First-principles data

When hexagonal Nd3CuGeS7 in P63 is calculated with r2SCAN, the mean longitudinal polar phonon is 30 meV. When rhombohedral RbLuS2 in R-3m is calculated with r2SCAN+rVV10 and r2SCAN, the mean longitudinal polar phonon is 35 meV. We ran r2SCAN+rVV10 and r2SCAN on hexagonal BaAgP in P63/mmc and found that its mean longitudinal polar phonon is 26 meV. We ran r2SCAN on monoclinic Bi2Si2O7 in C2/m and found that its mean longitudinal polar phonon is 59 meV. We ran r2SCAN on Ta3N5 in Cmcm and found that its mean longitudinal polar phonon is 85 meV. When orthorhombic BaSc2Te4 in Pnma is calculated with r2SCAN+rVV10 and r2SCAN, the mean longitudinal polar phonon is 26 meV. We ran r2SCAN on hexagonal NaPt2Se3 in P63mc and found that its mean longitudinal polar phonon is 16 meV. We ran r2SCAN+rVV10 and r2SCAN on HfZrS4 in C2/m and found that its mean longitudinal polar phonon is 37 meV. We ran r2SCAN on tetragonal Cu4HfSe4 in I-42m and found that its mean longitudinal polar phonon is 24 meV. We ran r2SCAN on half-Heusler VCoGe and found that its mean longitudinal polar phonon is 47 meV. When SnWO4 in P213 is calculated with r2SCAN, the mean longitudinal polar phonon is 35 meV. We ran r2SCAN on triclinic IrSi3As2 in P1 and found that its mean longitudinal polar phonon is 34 meV.